Calculated properties

La$_3$Co$_4$Si$_4$ in I$\bar{4}$3m, No. 217
functional: r2SCAN
Fermi-level density of states: 0.42 per eV per atom

EuPd$_2$Sn$_2$ in P4/nmm, No. 129
functional: r2SCAN
Fermi-level density of states: 0.63 per eV per atom

Zr$_2$CoZn in Amm2, No. 38
functional: r2SCAN
Fermi-level density of states: 0.89 per eV per atom

MgCo$_4$In$_6$ in I$\bar{4}$2m, No. 121
functional: r2SCAN
Fermi-level density of states: 0.24 per eV per atom

La$_6$CoPd$_2$ in P2$_1$/c, No. 14
functional: r2SCAN
Fermi-level density of states: 1.03 per eV per atom

CrCo3Ni12 in P4/mmm
functional: r2SCAN
Fermi-level density of states: 1.06 per eV per atom

Mg$_7$Zn$_5$ in C2/m, No. 12
functional: r2SCAN
Fermi-level density of states: 0.28 per eV per atom

ordered Ta$_{0.2}$Nb$_{0.8}$C in Immm, No. 71
functional: r2SCAN
Fermi-level density of states: 0.35 per eV per atom

CrRuIr6 in P4/mmm
functional: r2SCAN
Fermi-level density of states: 0.72 per eV per atom

SrLa$_2$Pt$_9$ in R$\bar{3}$m, No. 166
functional: r2SCAN
Fermi-level density of states: 0.69 per eV per atom

Hf$_4$NiPt$_3$ in Pm, No. 6
functional: r2SCAN
Fermi-level density of states: 0.64 per eV per atom

Ca$_2$YPt$_3$ in Cmmm, No. 65
functional: r2SCAN
Fermi-level density of states: 0.38 per eV per atom